DFT results

Ta4W3Ru in Pmmm
functional: r²SCAN+rVV10
density of electronic states g(E) within roughly 0.4 eV on either side of the Fermi level: 0.466 states/eV per atom

VW2TaS8 in #156, neutral native vanadium interstitial, supercell of 36 atoms
functional: rVV10
density of electronic states g(E) within roughly 0.4 eV on either side of the Fermi level: 0.464 states/eV per atom
spin polarization ratio near the Fermi energy: -1.18 %
total magnetization of the cell: 6.609 μB
largest local magnetic moment (spin contribution): 2.689 μB

FeCo6Al5 in #12
functional: r2SCAN
density of electronic states g(E) within roughly 0.4 eV on either side of the Fermi level: 0.402 states/eV per atom
spin polarization ratio near the Fermi energy: 30.43 %
largest local magnetic moment (spin contribution): 3.023 μB

Hf2AlN MAX phase in P63/mmc, neutral N interstitial, 32-atom cell
functional: OFR2
density of electronic states g(E) within roughly 0.4 eV on either side of the Fermi level: 0.356 states/eV per atom